DFT results

compound & symmetry & case & expt. & functional & remark & result \\
\hline
(CH4)(S8) & P4/n & - & - & r2SCAN+rVV10 & - & bulk modulus 10 GPa \\
Cr3Si5B & C2 & - & - & DFT-r2SCAN & - & mass per unit volume 5.16 g cm⁻³; energy relative to competing phases 149 meV/atom; cohesive energy E$_{c}$ 4.58 eV per atom; D(E$_{F}$) 0.22 per eV per atom \\
Ir$_{2}$ZnSi (iridium zinc silicide) & Fm$\bar{3}$m & - & - & DFT-r2SCAN & - & magnetic moment 0.00 Bohr magnetons per atom \\
Ti2V3CrB2C4 & Amm2 & - & - & DFT-r2SCAN & - & formation energy -0.71 eV per atom \\
Al$_{2}$V$_{4}$O$_{9}$ (aluminum vanadium oxide) & P321 & - & - & DFT-r2SCAN & the magnetic order is undecided & maximum local moment m$_{max}$ 1.50 Bohr magnetons; magnetisation μ$_{0M}$ 0.00 T \\
Cs2BiF7 & Fmm2 & - & - & r2SCAN+rVV10 & - & mass per unit volume 4.33 g cm⁻³; cohesive energy E$_{c}$ 3.55 eV per atom \\
Rb$_{2}$Na$_{4}$Ba$_{6}$Sr$_{3}$Te$_{12}$ & R3 & (11$\bar{2}$0) surface & - & HSE06, as a correction to r2SCAN+rVV10 & - & ionization energy of the lowest-energy surface (HSE06) 4.63 eV; HSE06 electron affinity 1.56 eV \\
MnFe$_{4}$NSe$_{4}$ & P2/c & - & - & DFT-r2SCAN & - & mass per unit volume 4.56 g cm⁻³; energy relative to competing phases 102 meV/atom; cohesive energy E$_{c}$ 4.04 eV per atom \\
ZnBe$_{4}$Se$_{5}$ (zinc beryllium selenide) & Cmc2$_{1}$ & - & - & r2SCAN+rVV10 & - & magnetic moment 0.00 Bohr magnetons per atom \\
Sc$_{2}$AsS & P4/nmm & (110) surface & - & DFT-r2SCAN & - & electron work function 3.31 eV \\
Sr$_{2}$Mg$_{12}$Mn$_{4}$Rh$_{9}$Pd$_{8}$ & R3m & - & - & r2SCAN+rVV10 & - & mean atomic volume 16.3 A^3/atom \\
LuCs$_3$As$_2$ (010) surface & Ibam, No. 72 & - & - & DFT-r2SCAN & - & surface energy σ 0.14 J m-2 \\
La$_{8}$LuSc$_{7}$SbAsSe$_{12}$S$_{8}$Br$_{2}$ & P1 & neutral Sc-site vacancy, in the scandium-rich limit & - & DFT-r2SCAN & - & energy of formation 4.94 eV \\
MgS (magnesium sulfide) & P6$_{3}$/mmc & - & MgS (cubic, Fm-3m): density = 2.68 g/cm³ (theoretical density) & DFT-HSE06 & - & theoretical smallest direct band-gap energy E$_{g}$,dir 4.76 eV; mass per unit volume 2.66 g cm⁻³; energy relative to competing phases 14 meV/atom \\
La$_{2}$W$_{3}$O$_{12}$ (lanthanum tungsten oxide) & C2/c & - & - & DFT-r2SCAN & - & optical dielectric constant calculated with r2SCAN 3.74 \\
Na4CuCl5 & C2/m & - & - & DFT-r2SCAN & - & E$_{ST}$ (hole) 0.94 eV; self-trapped hole level depth 2.46 eV \\
cubic inverse perovskite Ca$_{3}$SiO & - & (110) surface & - & DFT-PBEsol & - & electron work function 1.82 eV \\
Al$_{2}$WO$_{6}$ (aluminum tungsten oxide) & P4$_{2}$/mnm & (110) surface, slab: large & - & the study of adsorption in HSE06+D4 (starting from r2SCAN's structures) & - & CO adsorption energy (HSE06+D4) -0.66 eV \\
intermetallic NbV$_{3}$Re$_{4}$ & I4/mmm & - & - & DFT-r2SCAN & - & magnetic moment 0.00 Bohr magnetons per atom \\
Na2W2O7 & Cmce & - & - & DD-r2SCANH with spin-orbit coupling & - & theoretical energy band gap 6.95 eV \\
La$_{3}$Co$_{4}$Si$_{4}$I & I$\bar{4}$m2 & - & - & DFT-r2SCAN & - & mass per unit volume 5.98 g cm⁻³; energy relative to competing phases 9 meV/atom; cohesive energy E$_{c}$ 5.01 eV per atom; D(E$_{F}$) 0.54 per eV per atom \\
Ba$_{2}$LuSi$_{2}$O$_{6}$F$_{3}$ & P4/mmm & - & - & DFT-r2SCAN & - & magnetic moment 0.00 Bohr magnetons per atom \\
CaNd2Os3Si9 & Fmm2 & neutral Ca vacancy, Ca-rich & - & DFT-r2SCAN & - & energy of formation 3.99 eV \\
LiPb$_{3}$SiSe$_{4}$Br$_{3}$ & P6$_{3}$ & (21$\bar{3}$1) surface & - & DFT-r2SCAN & - & surface energy σ 0.25 J m-2 \\
RuSiAsP & Pnma & (100) surface & - & DFT-PBEsol & - & surface energy σ 1.51 J m-2 \\
Na$_{2}$SrBi$_{3}$ReO$_{13}$ & P$\bar{3}$ & - & - & G₀W₀@r2SCAN & - & theoretical G₀W₀ quasiparticle band gap 3.08 eV \\
ZnHf2N3 & R3m & - & - & DFT-r2SCAN & - & mass per unit volume 10.78 g cm⁻³; energy relative to competing phases 110 meV/atom; cohesive energy E$_{c}$ 6.17 eV per atom; D(E$_{F}$) 0.18 per eV per atom \\
SrZnSi (strontium zinc silicide) & P6$_{3}$/mmc & - & - & DFT (LDA) & - & mean energy for a set of vacant lattice sites 1.92 eV \\
BaYScSn$_{2}$Se & Pmmn & NSP calculation & - & r2SCAN+rVV10 & - & mean atomic volume 28.5 A^3/atom \\
Ti$_{5}$C$_{4}$As & P6$_{3}$/mmc & - & - & DFT-r2SCAN & - & mass per unit volume 5.30 g cm⁻³; energy relative to competing phases 5 meV/atom; cohesive energy E$_{c}$ 6.67 eV per atom; D(E$_{F}$) 0.46 per eV per atom \\
YHgInS4 & Imma & - & - & DD-r2SCANH with spin-orbit coupling & - & theoretical energy band gap 1.71 eV \\
LiAlC (lithium aluminum carbide) & Pnma & - & - & DFT-r2SCAN & - & mass per unit volume 2.54 g cm⁻³; energy relative to competing phases -60 meV/atom; cohesive energy E$_{c}$ 4.49 eV per atom \\